scalar-relativistic MP2 run on two-atom system of uncharged Sc and Se in free space, lowest-energy state found, with respect to the isolated atoms (remark: not checked against measurements; less sure, as one determinant describes the pair poorly) finished: potential energy of interaction with the atoms 1.2 Å apart = 49.34 eV
scalar-relativistic CCSD(T) run on an isolated pair of neutral Pd and Tl atoms, lowest electronic state found, relative to the separate atoms (remark: not checked against measurements) finished: potential energy of interaction with the atoms 0.9 Å apart = 487.2 eV, potential energy of interaction with the atoms 1 Å apart = 310.2 eV
scalar-relativistic r2SCAN run on two-atom system of uncharged H and Cr in free space, lowest-energy state found, with respect to the isolated atoms (remark: not checked against measurements) finished: potential energy of interaction with the atoms 0.05 Å apart = 4865.3 eV, potential energy of interaction with the atoms 0.07 Å apart = 3093.5 eV, potential energy of interaction with the atoms 0.1 Å apart = 1840.3 eV, potential energy of interaction with the atoms 0.125 Å apart = 1303.2 eV, potential energy of interaction with the atoms 0.15 Å apart = 972.1 eV, potential energy of interaction with the atoms 0.2 Å apart = 594.2 eV
scalar-relativistic r2SCAN run on two-atom system of uncharged Nb and Re in free space, lowest-energy state found, with respect to the isolated atoms (remark: not checked against measurements; lacks spin-orbit coupling, which matters here) finished: potential energy of interaction with the atoms 1.8 Å apart = -3.159 eV, potential energy of interaction with the atoms 2 Å apart = -4.320 eV
scalar-relativistic LDA run on two-atom system of uncharged Na and Sn in free space, lowest-energy state found, with respect to the isolated atoms (remark: not checked against measurements) finished: potential energy of interaction with the atoms 0.6 Å apart = 602.2 eV, potential energy of interaction with the atoms 0.7 Å apart = 367.9 eV, potential energy of interaction with the atoms 0.8 Å apart = 236.3 eV, potential energy of interaction with the atoms 0.9 Å apart = 151.2 eV, potential energy of interaction with the atoms 1 Å apart = 95.04 eV, potential energy of interaction with the atoms 1.1 Å apart = 60.28 eV
scalar-relativistic Hartree-Fock run on two-atom system of uncharged Al and Re in free space, lowest-energy state found, with respect to the isolated atoms (remark: not checked against measurements) finished: potential energy of interaction with the atoms 0.25 Å apart = 9175.1 eV, potential energy of interaction with the atoms 0.3 Å apart = 5834.2 eV, potential energy of interaction with the atoms 0.35 Å apart = 3906.5 eV, potential energy of interaction with the atoms 0.4 Å apart = 2722.1 eV, potential energy of interaction with the atoms 0.45 Å apart = 1945.2 eV, potential energy of interaction with the atoms 0.5 Å apart = 1408.2 eV
scalar-relativistic ωB97M-V run on pair of neutral Ir atoms in vacuum, lowest-energy state found, with respect to the isolated atoms (remark: not checked against measurements; lacks spin-orbit coupling, which matters here) finished: potential energy of interaction with the atoms 1.8 Å apart = 1.650 eV, potential energy of interaction with the atoms 2 Å apart = -1.747 eV, potential energy of interaction with the atoms 2.2 Å apart = -2.462 eV
scalar-relativistic MP2 run on two-atom system of uncharged P and Se in free space, lowest-energy state found, with respect to the isolated atoms (remark: not checked against measurements) finished: potential energy of interaction with the atoms 0.45 Å apart = 1378.8 eV, potential energy of interaction with the atoms 0.5 Å apart = 1037.5 eV, potential energy of interaction with the atoms 0.6 Å apart = 579.5 eV, potential energy of interaction with the atoms 0.7 Å apart = 336.2 eV, potential energy of interaction with the atoms 0.8 Å apart = 208.2 eV, potential energy of interaction with the atoms 0.9 Å apart = 135.4 eV
scalar-relativistic MP2 run on two-atom system of uncharged O and Pb in free space, lowest-energy state found, with respect to the isolated atoms (remark: not checked against measurements; lacks spin-orbit coupling, which matters here) finished: potential energy of interaction with the atoms 1.5 Å apart = 0.173 eV, potential energy of interaction with the atoms 1.6 Å apart = -2.887 eV, potential energy of interaction with the atoms 1.8 Å apart = -5.430 eV
scalar-relativistic r2SCAN run on two-atom system of uncharged C and P in free space, lowest-energy state found, with respect to the isolated atoms (remark: not checked against measurements) finished: potential energy of interaction with the atoms 0.7 Å apart = 96.05 eV, potential energy of interaction with the atoms 0.8 Å apart = 61.58 eV, potential energy of interaction with the atoms 0.9 Å apart = 36.23 eV, potential energy of interaction with the atoms 1 Å apart = 18.89 eV, potential energy of interaction with the atoms 1.1 Å apart = 7.798 eV, potential energy of interaction with the atoms 1.2 Å apart = 1.089 eV
scalar-relativistic LDA run on an isolated pair of neutral K and Hf atoms, lowest electronic state found, relative to the separate atoms (remark: not checked against measurements; lacks spin-orbit coupling, which matters here) finished: potential energy of interaction with the atoms 1 Å apart = 139.4 eV, potential energy of interaction with the atoms 1.1 Å apart = 91.10 eV, potential energy of interaction with the atoms 1.2 Å apart = 60.71 eV, potential energy of interaction with the atoms 1.3 Å apart = 40.95 eV, potential energy of interaction with the atoms 1.4 Å apart = 27.86 eV, potential energy of interaction with the atoms 1.5 Å apart = 18.79 eV
scalar-relativistic CCSD(T) run on two-atom system of uncharged Nb and W in free space, lowest-energy state found, with respect to the isolated atoms (remark: not checked against measurements; lacks spin-orbit coupling, which matters here) finished: potential energy of interaction with the atoms 1.8 Å apart = -3.244 eV